Calculated properties

YBiSe (1 0 0) in P4/nmm, No. 129, slab thickness = 6.3 Å | DFT-PBEsol | surface energy per unit area: 0.8 J/m²
VMoFe2 in P4/mmm, No. 123 | DFT-PBEsol (remark: without LO-TO splitting) | ω_max(Γ): 291 cm^-1